Computed values

| compound | case | method | remark | change in electronic energy from doublet to quartet [eV] |
|---|---|---|---|---|
| gaseous MnCp(CO)(PH3)⁻ | doublet, anion of: carbonyl(cyclopentadienyl)(phosphine)manganese | r2SCAN-D4//ωB97X-D3(BJ) | the quartet is spin-contaminated, so the true gap may differ much | 0.70 |
| gaseous Fe(CO)3(py)⁻ | doublet, anion of: tricarbonyl(pyridine)iron | r2SCAN-D4//ωB97X-D3(BJ) | - | 0.64 |